We ran SCAN+rVV10 on Hg substituting for In (next to 2 Sb and 2 Te) in AgIn3Sb2Te2 in P-4m2 (1 in 12) (remark: doubtful: it includes the strain energy of another functional's geometry) and found that its substitution energy is 0.69 eV.
When Ge_Al (site 2 of 2) in Sc2GaAl2N5 in R3m (1 in every 8 substituted) is calculated with r²SCAN+rVV10, the substitution energy is 4.22 eV.
When Sb substituting for Te in Cu3NbSe3Te in R3m (1 in 4) is calculated with PBEsol, the substitution energy is 1.48 eV.
When Te_Se (site 1 of 2) in Sc5SbSe4 in C2/m (1 in every 12 substituted) is calculated with r²SCAN+D3(BJ)+SOC (remark: doubtful: it includes the strain energy of another functional's geometry), the substitution energy is 1.09 eV.
We ran r²SCAN+SOC on Lu_Sn in chalcopyrite zinc tin phosphide in I-42d (1 in every 10 substituted) (remark: doubtful: it includes the strain energy of another functional's geometry) and found that its substitution energy is -0.86 eV.
When Ag substituting for Mg in MgCu2 in P63/mmc (1 in 12) is calculated with r²SCAN, the substitution energy is 0.46 eV.
We ran PBEsol on N substituting for C in LaCO in C2/m (1 in 8) and found that its substitution energy is -1.37 eV.
We ran PET-OMat-S (machine-learned potential) on Sn substituting for Al (site 1 of 3) in Cu4ZnAl3 in Pmma (1 in 12) and found that its substitution energy is 1.26 eV.
When Zn_Pt in Pt2Al3 in P-3m1 (1 in every 18 substituted) is calculated with r²SCAN+SOC (remark: doubtful: it includes the strain energy of another functional's geometry), the substitution energy is 2.48 eV.
We ran HSE06 on Zr_Hf in HfTaN2 in P-3m1 (1 in every 9 substituted) and found that its substitution energy is -0.23 eV.
We ran r²SCAN+D3(BJ) on Bi_Sb (site 2 of 2) in CaSb in P-62m (1 in every 18 substituted) and found that its substitution energy is 0.34 eV.
When Hg substituting for Cd (site 1 of 2) in MgCd2Zn3O6 in Pm (1 in 4) is calculated with PBEsol, the substitution energy is 1.59 eV.
We ran rVV10 on Ti_Sn in HfSnPtS6 in P3m1 (1 in every 4 substituted) and found that its substitution energy is -2.31 eV.
We ran MS-B86bl on Ag_Au (4-fold site) in BaAu3Ge in C2/m (1 in every 18 substituted) (remark: doubtful: it includes the strain energy of another functional's geometry) and found that its substitution energy is 0.29 eV.
We ran PBEsol on Ni_Mg in magnesium oxide in Fm-3m (1 in every 27 substituted) and found that its substitution energy is 4.31 eV.
When Ge_Al (site 1 of 2) in InAl2P3 in R3 (1 in every 16 substituted) is calculated with LDA (remark: doubtful: it includes the strain energy of another functional's geometry), the substitution energy is 2.02 eV.
We ran r²SCAN+rVV10 on Te_Br (4-fold site) in CsLi2Br3 in P-4m2 (1 in every 24 substituted) and found that its substitution energy is 3.44 eV.
We ran PBEsol on F_O (site 4 of 4) in monazite-type calcium selenate in P2_1/c (1 in every 16 substituted) and found that its substitution energy is -0.55 eV.
When Pb_Ti in NiAs-type titanium monoselenide (1 in every 18 substituted) is calculated with HSE06, the substitution energy is 4.12 eV.
We ran SG4 on Hg substituting for Al (site 1 of 2) in Al4Zr2C5 in C2/m (1 in 12) and found that its substitution energy is 5.10 eV.
We ran PBEsol on Al_Hg (site 2 of 2) in Hg2Zn3Se4Te in Cm (1 in every 6 substituted) (remark: doubtful) and found that its substitution energy is -0.91 eV.
When Cd substituting for In in rock-salt InN in Fm-3m (1 in 16) is calculated with r²SCAN-L (remark: doubtful: it includes the strain energy of another functional's geometry), the substitution energy is 1.39 eV.
We ran r²SCAN-L on Re_Si in CaF2-type nickel disilicide (1 in every 32 substituted) (remark: doubtful: it includes the strain energy of another functional's geometry) and found that its substitution energy is 0.73 eV.
We ran PBEsol on C_N in Y2PtN2 in I4/mmm (1 in every 10 substituted) and found that its substitution energy is 2.95 eV.
We ran MACE-MPA-0 (machine-learned potential) on Cd_Ni in Ni2In3 in P-3m1 (1 in every 12 substituted) and found that its substitution energy is 1.30 eV.
We ran r²SCAN on Ge_As (site 3 of 6) in GaAl3B2As6 in P3m1 (1 in every 24 substituted) and found that its substitution energy is 1.95 eV.
When Pb_Ga in CoGaSn in F-43m (1 in every 8 substituted) is calculated with rev-vdW-DF2 (remark: doubtful: it includes the strain energy of another functional's geometry), the substitution energy is 1.39 eV.
When S_Se (next to 3 Ba and 3 La) in BaLa2Se3 in P-3m1 (1 in every 12 substituted) is calculated with r²SCAN+SOC (remark: doubtful: it includes the strain energy of another functional's geometry), the substitution energy is -0.21 eV.
When Ge_Al (6-fold site) in Cu2Al3 in P-3m1 (1 in every 18 substituted) is calculated with r²SCAN+SOC, the substitution energy is 1.19 eV.
We ran r²SCAN on Pb_Ge in Cd2GeAs4 in Pnma (1 in every 4 substituted) and found that its substitution energy is 0.61 eV.
When Pt_Pd in B2 PdAl (1 in every 16 substituted) is calculated with MS0 (remark: doubtful: it includes the strain energy of another functional's geometry), the substitution energy is -0.19 eV.
When Ba_Rb in Rb2VF4 in I4/mmm (1 in every 8 substituted) is calculated with WC (remark: doubtful: it includes the strain energy of another functional's geometry), the substitution energy is 0.78 eV.